Calculated properties

Compound & Space group & System & Method & Remark & Result \\
\hline
rearranged form of amorphous Al2O3 with F & - & recoil ejection of AlF from the surface, kick along the outward normal to the group AlF as a whole with ligands that it shared with its neighbours, which has 3 Al-O and 1 F-Al bonds to the surface and whose Al lies 2.74 Å below the highest atom, 1.11 nm² cell at 0 K & r²SCAN & a learned potential made the glass & mean length of its Al–O bonds with the surface prior to the kick 1.76 Å; F–Al distance (bond to the surface, before recoil) 1.93 Å; Al-F bond length within the group before the kick 1.82 Å; net Bader charge on the group before the kick 1.60 e; atoms-in-molecules (AIM) charge on the kicked Al before the impulse 2.49 e; mean Bader charge on the bonded Al neighbors before the kick 2.53 e \\
fivefold site of ScF$_3$(100) & - & reaction Sc* + F* + iPrOH(g) → Sc(OiPr)* + HF(g) at a top Sc atom (originally bonded to 5 F), simulation cell with a 1.62 nm² cross-section parallel to the surface & rev-vdW-DF2//r2SCAN+rVV10 & not checked against measurements; includes a rearrangement of the surface & energy of reaction for ligand uptake 0.29 eV \\
a single Au adatom on monolayer MoSe2 & - & - & HSE06+D3(BJ)//r2SCAN+rVV10 & the same calculation in r2SCAN+rVV10 missed its lab check on metal adatoms & ΔE$_{ads}$ from the free atom (negative = exothermic) -1.025 eV \\
m-phase HfO$_2$(010) film between TiN(001) contacts with 7.5 added oxygen atoms per square nanometer & - & Hf atom (bonded to 6 O at 1.99 to 2.17 Å; 2.0 Å from the defect's centre; 3.1 Å into the monoclinic HfO2(010) from the electrode's outer plane) at an O vacancy (4.1 Å into the monoclinic HfO2(010) from the electrode's outer plane) in a stack & r2SCAN ΔSCF & atoms' shifts narrowly missed their lab check; one small model of the interface; includes a wider rearrangement of the stack; atoms move off their sites; the defect has rebonded away from its first site; a lower structure may be missing; the frozen core made Hf's shifts 21% too large in test molecules & Hf 4f BE shift vs. the same atom without the defect 0.24 eV \\
Si & - & $\mathrm{Te_{Si}}$-$\mathrm{V_{Si}}$, ground-state structure at each charge state q & HSE & - & formation enthalpy change ΔH$_f$ of the defect (q = -1, E$_F$ = E$_{VBM}$) at -1.5% hydrostatic volumetric strain -93 meV; formation enthalpy change ΔH$_f$ of the defect (q = -1, E$_F$ = E$_{VBM}$) at +1.5% hydrostatic volumetric strain 69 meV; strain-induced change in formation energy of the defect in charge state -1 with the Fermi level at the valence band maximum, most favourable orientation, (001) biaxial strain of -2% -417 meV; strain-induced change in formation energy of the defect in charge state -1 with the Fermi level at the valence band maximum, most favourable orientation, (001) biaxial strain of +2% -176 meV; change in defect formation energy at -1% strain under uniaxial stress along [110] for charge state -1, most favorable orientation, Fermi level at the VBM -189 meV; change in defect formation energy at +1% strain under uniaxial stress along [110] for charge state -1, most favorable orientation, Fermi level at the VBM -50 meV \\
C & Fd$\bar{3}$m & $\mathrm{Sn_{C}}$-$\mathrm{C_{i}}$, charge +1, Cs symmetry, local vibrational mode: the highest of 4 found about its light atoms & HSE06 at r2SCAN's lattice & the defect has a further local mode, which wasn't calculated & harmonic frequency ω 2003 cm^-1 \\
β-Ga2O3 (C2/m) with Re on 8.33% of the Ga sites (3.2×10²¹ cm⁻³) & - & periodic array of neutral dopants, site beside 6 O, at the undoped r2SCAN lattice, no spin-orbit coupling & LAK on r2SCAN geometries & the same calculation in HSE06 missed its lab check; dopant states pin the Fermi level, so the carrier count is an estimate & Burstein–Moss shift of the undoped host at the same electron concentration in the rigid-band approximation 0.557 eV; optical effective mass of the undoped host in the rigid-band approximation at the same electron concentration 0.350 m_e; bare plasma frequency ω$_p$ of the pristine host under rigid-band n-type doping to the same carrier density 1.12 eV \\
hafnium oxide (HfO$_2$) & Pca2$_1$ & $\mathrm{Zr_{Hf}}$, charge -1, spin 1/2, about C1 symmetry, nucleus: O with 3 Hf at 2.03 to 2.16 Å, 3.54 Å from the atom with the most spin & PBEsol on HSE06 geometries & the electron may be partly the host's own & isotropic hyperfine interaction with the oxygen-17 nucleus -18.7 MHz; ¹⁷O dipolar hyperfine coupling T (A∥ = a$_{iso}$ + 2T) -3.38 MHz; e²qQ/h for ¹⁷O 1.52 MHz; site spin magnetisation (Voronoi-cell integration) 0.052 electrons \\
clean (110) InP & - & reaction Sb(CH3)3(g) → Sb(CH3)2* + CH3* (dissociative adsorption; Sb(CH3)2 goes to the P atom and CH3 to the In atom) at two top atoms that face each other across a trough (bare In and bare P), calculated in a cell of 1.47 square nanometers & transition-state theory on HSE06-D3(BJ)//r2SCAN+rVV10 & r2SCAN+rVV10 missed its lab check on barriers & log10(k/s⁻¹) from the adsorbed state at 400 °C 3.8; log10(k/s⁻¹) from the adsorbed state at 550 °C 5.4; log10(k/s⁻¹) from the adsorbed state at 700 °C 6.5 \\
Ge–Si bond cleavage in Ge(SiH$_3$)$_3$-SiH$_3$ (SiGe cluster model) by HF$_2$⁻ and NH$_4$⁺ in aqueous solution & - & microsolvated by 3 additional H2O, c(preassociated etchant) = 1 mol/L, direct path without an adduct & PBE0-D3(BJ)/SMD//B3LYP-D4 & this method missed its lab check; ωB97M-V's barriers for Ge and SiGe are far above those from measured etch rates & Gibbs free energy barrier at 25 °C (largest rise from the reactants or any preceding minimum) 191.2 kJ/mol; common logarithm of the transition-state theory (TST) rate per bond per second with 1 molar pre-associated etchant at 25 °C -20.7 \\
CH3CH2OH adsorbed on Ru(0001) precovered with 9.8 CO per nm² & - & 1.02 nm² cell & rev-vdW-DF2 & - & d$_{min}$(O–Ru), adsorbate O to surface Ru 2.23 Å; maximum C–H bond distance in the adsorbate 1.10 Å; d_C–C of the adsorbed species 1.51 Å; r(C–O) within the adsorbate 1.47 Å; r(O–H) within the adsorbate 0.98 Å \\
anatase TiO2 & I41/amd & Al on Ti's site next to Y on Ti's site, charge -1, spin 1/2, about Cs symmetry, nucleus: O with 1 Al at 2.03 Å, 1 Ti at 2.16 Å and 1 Y at 2.34 Å, with the most spin & HSE & this charge is never the stable one & p-orbital spin population in the atom's PAW sphere 0.710 electrons \\
reaction MoO2(acac)2* → MoO2(CH3C(O)CHC(CH2)O)(acac)* + H* on Mo(321) precovered with 1.2 acac per nm² & - & 1.67 nm² cell, acac: acetylacetonate & harmonic transition-state theory on optB88-vdW//rev-vdW-DF2 & the same calculation in rev-vdW-DF2 missed its lab check on clean surfaces' barriers; may be too fast, as any rise to the separated fragments isn't counted & decadic logarithm of the forward rate coefficient in s⁻¹ at 200 °C 8.0; decadic logarithm of the forward rate coefficient in s⁻¹ at 300 °C 8.8; decadic logarithm of the forward rate coefficient in s⁻¹ at 400 °C 9.5; log10 of the reactive sticking probability at 300 °C, assuming no blocking by the layer 0.0 \\
amorphous In-Ga-O with In:Ga = 3:1 & - & O atom (bonded to 4 In; 2.40 Å from the defect) at an O vacancy holding two H (charge 0; as two H on metals; the missing O was bonded to 3 In and 1 Ga; nearest metals In at 2.1 Å, Ga at 2.2 Å, In at 2.3 Å, In at 2.4 Å and In at 3.3 Å) & HSE06 on r2SCAN geometries & such values missed their lab check; a learned potential made the glass & electric quadrupole coupling constant C_Q of the O-17 nucleus 3.91 MHz \\
β-Si3N4(0001) with 6.0 NH2 and 6.0 NH per nm² & - & band of the C-C stretch of CH bonded to two C and Hf (mixed with the bend of CH bonded to two C and Hf; the 2nd highest in wavenumber of 3 such; 6 modes per cell) at the reacting site after the step N-H* + Hf(MeCp)2Me(OMe) → N-Hf(MeCp)2(OMe)* + CH4, 1.5 nm² cell & r2SCAN+rVV10 & the product may have lower forms & band composition (share of the assigned motion) 59 % \\
germanium-doped α-Ga$_2$O$_3$, R-3c, with Ge substituting for 1.56% of the Ga atoms (6.5×10²⁰ /cm³) & - & periodic charge-neutral doping, pristine r2SCAN lattice constants, SOC not included & LAK on r2SCAN geometries & the same calculation in HSE06 missed its lab check & optical effective mass of the undoped host in the rigid-band approximation at the same electron concentration 0.377 m_e; bare plasma frequency ω$_p$ of the pristine host under rigid-band n-type doping to the same carrier density 1.54 eV \\
the reaction CH3OH* → CH2OH* + H* on Ir(211) precovered with 1.6 (Cp) per nm² & - & 1.82 nm² cell & harmonic transition-state theory on r2SCAN+rVV10//rev-vdW-DF2 & the same calculation in rev-vdW-DF2 missed its lab check on clean surfaces' barriers & decadic logarithm of the forward rate coefficient in s⁻¹ at 200 °C 9.2; decadic logarithm of the forward rate coefficient in s⁻¹ at 300 °C 9.8; decadic logarithm of the forward rate coefficient in s⁻¹ at 400 °C 10.3; 300 °C reverse rate constant per site at unit coverages, log10(k/s⁻¹) 1.8; log10 of the reactive sticking probability at 300 °C, assuming no blocking by the layer 0.0 \\
CuCl surface with (110) orientation & - & reaction CuH* → Cu vacancy + CuH(g) at a top Cu atom (originally bonded to 3 Cl), simulation cell with a 1.60 nm² cross-section parallel to the surface & rev-vdW-DF2//r2SCAN+rVV10 & not checked against measurements; the whole slab distorted, so it may not be the real surface & etch product desorption energy 3.02 eV \\
bare α-quartz SiO2(0001), closed by siloxane bridges & - & surface Si atom (bonded to 3 O, and to N of the adsorbate; 0.5 Å below the adsorbate-free surface's top heavy atom) beside the adsorbed product of the step Hf(NEtMe)4 → Hf(NEtMe)3* + NEtMe*, coverage 0.70 per nm² & r2SCAN ΔSCF on r2SCAN+rVV10 geometries & its lab check passed, but had no case like this; the product may have lower forms & initial-state contribution to the substrate-referenced silicon 2p3/2 binding-energy shift 0.65 eV \\
hydrogen-passivated Ge(100)-2×1 surface with a single H on every dimer atom & - & C atom (in CH3; bonded to 3 H, and to Ge of the surface) of reacted GaMe3 (split into C2H6Ga (on Ge) and CH3 (on Ge)), adsorbed at a surface density of 0.78 × 10¹⁴ per cm² & HSE06 ΔSCF on r2SCAN+rVV10 geometries & not checked against measurements; other products may be lower & C 1s BE shift relative to C coordinated to 3 H and one Ga in trimethylgallium (TMG) vapor -0.56 eV \\
the product complex of the gas-phase ligand exchange Ti(CH3)3F + Al(CH3)3 → Ti(CH3)4 + Al(CH3)2F & - & singlet & ωB97X-D3(BJ) & - & interatomic distance R(Ti-F) for the bond cleaved during the reaction 1.96 Å; titanium-fluorine bond order from Mayer analysis for the bond that the reaction breaks 0.43; interatomic distance R(Al-C) for the bond cleaved during the reaction 2.05 Å; aluminum-carbon bond order from Mayer analysis for the bond that the reaction breaks 0.72; Ti–C distance (bond formed in the reaction) 2.48 Å; Mayer bond order for the titanium–carbon bond established in the course of the reaction 0.40 \\
SiCl2 adsorbed on Rh(100) & - & - & rev-vdW-DF2 & this method missed its lab check; some starts fell apart, so it may be short-lived & energy of adsorption (negative = exothermic) -3.60 eV; formation energy w.r.t. HCl(g) + SiH$_4$(g) + H$_2$(g) -3.80 eV \\
4H-SiC & P6$_3$mc & $\mathrm{Be_{Si}}$-$\mathrm{Be_{Si}}$, ground-state structure at each charge state q & HSEsol & not checked against measurements & defect relaxation volume for q = 0 -0.8 Å³; slope of the defect formation energy versus biaxial strain in the (001) plane (tensile positive) for charge state 0 105 meV/%; strain derivative of the defect formation energy for uniaxial stress along [100] (tensile strain positive), charge state 0, minimum over defect orientations 11 meV/%; strain derivative of the defect formation energy for uniaxial stress along [100] (tensile strain positive), charge state 0, maximum over defect orientations 70 meV/% \\
transition state of the gas-phase ligand metathesis of WO(CH$_3$)F$_3$ with Al(CH$_3$)$_3$ yielding WO(CH$_3$)$_2$F$_2$ and Al(CH$_3$)$_2$F & - & singlet pathway & ωB97X-V & - & imaginary frequency ν‡ (absolute value) 61 cm^-1; overall charge on the first reactant's atoms by Hirshfeld (stockholder) partitioning -0.12 e \\
Al2SbAs & P-4m2 & Be on Al's site, an ordered alloy & DD-RSH-CAM & spin-orbit coupling matters here, and is left out; may be too deep; this method missed its lab check & acceptor ionization energy (0/−) 0.28 eV; (0/−) thermodynamic transition level below the conduction band edge 1.15 eV \\
cubic Y2O3 & Ia-3 & Cu on Y's site, charge -2, on the Y site with 6 O at 2.25 to 2.33 Å & r²SCAN & such values missed their lab check & initial-state O 1s BE shift vs. pristine bulk (one atom, 4.0 Å from defect center) -0.42 eV \\
zinc telluride (ZnTe) & - & $\mathrm{P_{Te}}$, charge state -1, free-carrier scattering neglected & PBEsol (partly with r2SCAN force constants) + T-matrix and Boltzmann transport & the same calculation in r2SCAN missed its lab check on dopants that give free carriers; the defect's scattering is probably a little low & critical defect density n$_c$ for a 10% loss of lattice thermal conductivity (LTC) at 300 K 3.6e+19 cm^-3; critical defect density n$_c$ for a 50% loss of lattice thermal conductivity (LTC) at 300 K 4.1e+20 cm^-3 \\
alpha-quartz GeO$_2$ & - & $\mathrm{Pd_{Ge}}$, atoms exchanged with reservoirs of the pure elements & HSE & a hybrid suits this metal reservoir poorly; not checked against measurements & formation energy with the Fermi level at midgap 7.65 eV; favored charge state for the Fermi level at the gap center 0.00 e; defect formation energy ΔH$_D$,q (q = 0, E$_F$ = E$_V$) 7.65 eV; defect formation energy ΔH$_D$,q (q = -1, E$_F$ = E$_V$) 10.58 eV; defect formation energy ΔH$_D$,q (q = -2, E$_F$ = E$_V$) 15.22 eV \\
cristobalite-like GeSe2 & I-42d & La on Ge's site, in the growth that favours it most, with chemical potentials relative to the elements of -5.53 eV for La and -0.32 eV for Ge & r2SCAN+rVV10 with HSE06 band edges & not converged with the cell's size; not checked against measurements & defect formation energy ΔH$_D$,q (q = +1, E$_F$ = E$_V$) 1.96 eV \\
CH$_3$N(CH)CH* on Pt(111) & - & - & r2SCAN+rVV10//rev-vdW-DF2 & the same calculation in rev-vdW-DF2 missed its lab check & formation energy w.r.t. CH$_4$(g) + NH$_3$(g) + H$_2$(g) 2.89 eV \\
amorphous mixed oxide of indium, gallium and zinc in the atomic proportions 1:4:1 & - & Zn atom (bonded to 4 O; 3.58 Å from the defect) at interstitial H (charge -1; as H on metal; nearest metals Ga at 1.6 Å, Zn at 1.8 Å, Ga at 2.8 Å, Ga at 2.9 Å and In at 3.1 Å) & r²SCAN & such values missed their lab check; a learned potential made the glass; usually not the lowest form at this charge; includes a lasting rearrangement of the glass & ⁶⁷Zn quadrupole coupling constant (C_Q) -22.7 MHz; asymmetry parameter η of the electric field gradient tensor 0.43 \\
isolated Ni adatom on Au(111) & - & - & RPBE & the same calculation in r2SCAN+rVV10 missed its lab check on barriers & hopping diffusion barrier E$_{hop}$ along the lowest-barrier direction 0.111 eV; surface exchange barrier 0.505 eV \\